gaseous RuH2(PF3)3⁺, doublet, rearranged, cation of: dihydridotris(trifluorophosphine)ruthenium by ωB97X-D3(BJ) → zero-point energy 1.364 eV
fragmentation of an isolated ZrCl₃(OCH₂CF₃) molecule into ZrCl₃⁻ and OCH₂CF₃ upon electron attachment by PBE0-D3(BJ)//ωB97X-D3(BJ) (remark: not checked against measurements; a ground state's spin is unsure) → thermochemical threshold energy at 0 K 3.54 eV
Si(100)-(2×1), with one Cl on each dimer atom, etch step (*Ge)SiCl3 → *GeCl + SiCl2(g) (SiCl2 leaving; once the site has reacted with 2 Cl2; Ge in place of two of the site's Si neighbours), 1.18 nm² cell by HSE06-D3(BJ)//r2SCAN+rVV10 (remark: r2SCAN+rVV10 missed its lab check on barriers; includes the strain of a crowded layer) → activation barrier 1.31 eV, reverse barrier (from the adsorbed products) 0.28 eV, overall barrier (largest rise from any state to a later one, desorption included) 1.39 eV
bare Ru(0001), surface Ru atom (bonded to 9 Ru, and to 2 C and Ru of the adsorbate; 0.2 Å above the adsorbate-free surface's top heavy atom) beside reacted (benzene)(1,3-cyclohexadiene)ruthenium (split into C12H13Ru (on Ru) and H (on Ru)), coverage 0.99 per nm² by RPBE ΔSCF on r2SCAN+rVV10 geometries (remark: its lab check passed, but had no case like this; other products may be lower) → core-level Ru 3d5/2 binding energy (from the Fermi level, calibrated to one measured line) 279.94 eV, core-level Ru 3d5/2 binding-energy shift (relative to the substrate's own line) -0.06 eV
the reaction AlHF* → AlH* + F* on Rh(111) by harmonic transition-state theory on RPBE//rev-vdW-DF2 (remark: a bond is so stretched that an adsorbate may be little more than its pieces) → log10 of the forward rate constant in s⁻¹ (200 °C) -13.3, log10 of the forward rate constant in s⁻¹ (300 °C) -8.7, log10 of the forward rate constant in s⁻¹ (400 °C) -5.5
the gas-phase reaction Ir(MeCp)(chd) + NH3 → Ir(NH2)(chd) + MeCpH, chd: 1,3-cyclohexadiene by transition-state theory on ωB97M(2)//PBE0-D3(BJ) (remark: not checked against measurements; the saddle lies below the separated products; the barrier from the reactants' complex may be much higher) → log10 of the rate per molecule in s⁻¹ under 100 Pa of the co-reactant (200 °C) -17.4, log10 of the rate per molecule in s⁻¹ under 100 Pa of the co-reactant (300 °C) -14.0, log10 of the rate per molecule in s⁻¹ under 100 Pa of the co-reactant (400 °C) -11.6
near-interface oxygen vacancy in a-SiO₂/a-InGaZnO₄, structural model 2, 3.4 Å into the amorphous InGaZnO4 from interface 2, total charge 0, reaction: the O vacancy + H2 → 2 H on its cations by RPBE (remark: one path at one site in one model; not checked against measurements) → energy of the initial state relative to the neutral site alone and H2 in the gas 1.00 eV, energy of the transition state relative to the neutral site alone and H2 in the gas 1.87 eV, energy of the final state relative to the neutral site alone and H2 in the gas 1.17 eV
gaseous C9H18N3O6Sb (SMILES CN(C)C(=O)[O][Sb]([O]C(=O)N(C)C)[O]C(=O)N(C)C), from the crystal with space group P21/c, 4 formula units per primitive cell by rev-vdW-DF2 → dipole moment 3.37 D, mean Sb-O bond length 2.151 Å
IrF4 adsorbed on Ir(111) by RPBE//rev-vdW-DF2 (remark: the same calculation in rev-vdW-DF2 missed its lab check) → adsorption energy (negative if bound) -1.31 eV, formation energy (against Ir(s), HF(g) and H2(g)) 3.05 eV
copper dialuminide (#140), free-standing 1.35 nm diameter [001] nanowire, 48 atoms per unit cell, composition Al₃₂Cu₁₆ by RPBE on rescaled r2SCAN geometries (remark: partly reconstructed from the ideal cut) → density of states at the Fermi level 0.360 states/(eV atom)
amorphous SiO₂ with 4.1 OH/nm², reaction O-H* + HfCpCl3 → O-Hf(C5H5)Cl2* + HCl (HfCpCl3 = trichloro(cyclopentadienyl)hafnium) at a full inhibitor layer of (dimethylamino)trimethylsilane (bound by SiMe3(NMe2) + H* → SiC3H9* + C2H7N; 2.8 per nm²), less one molecule per cell,, in-plane cell area 1.45 nm² by r2SCAN+rVV10 (remark: one patch of a glass that a learned potential made; the slab has a lower form) → Bader charge of the reacting O atom at the transition state -1.50 e, Bader charge of the reacting H atom at the transition state 0.48 e, Bader charge of the reacting Hf atom at the transition state 2.41 e, Bader charge of the reacting Cl atom at the transition state -0.50 e
gaseous SH(NMe2), name: (dimethylamido)hydridosulfur by ωB97M-V without VV10//ωB97X-D3(BJ) (remark: not checked against measurements) → mean static electronic polarizability 8.66 Å³
•Si≡Si3 defect near the HfO₂/Si(001) interface, bottom interface Si(001)/HfO₂, no. 2, 0.7 Å on the Si side by TASK (remark: one site in one model; shallow levels aren't counted) → stable charge across the gap of Si -1 e
the reaction TaF2* + H* → TaF* + HF* on Al-terminated Al3Ta(110) by r2SCAN+rVV10//rev-vdW-DF2 (remark: the same calculation in rev-vdW-DF2 missed its lab check; the saddle is only one stage's, and another may be higher; DFT didn't follow the whole path) → activation barrier from the separately adsorbed reactants 1.90 eV
half-Heusler MgNiBi by GGA-PBEsol (remark: not checked against measurements) → Fermi surface area summed over both spins 27.1 Å⁻², mean Fermi velocity 7.31 ×10⁵ m/s, density of states at the Fermi level 0.477 states/(eV atom)
cleavage of the Ge–Ge bond in the Ge cluster model Ge(GeH₃)₃-GeH₃ by aqueous HF₂⁻, reactants plus 3 explicit H2O, etchant conc. 1 M, direct non-adduct route by LC-ωPBE-D3(BJ)/SMD//B3LYP-D4 (remark: this method missed its lab check; ωB97M-V's barriers for Ge and SiGe are far above those from measured etch rates) → Gibbs energy barrier at 25 °C (largest rise from the reactants or any minimum reached first) 190.0 kJ/mol, log10 of the Eyring rate per bond in s⁻¹ (25 °C, 1 mol/L of etchant) -20.5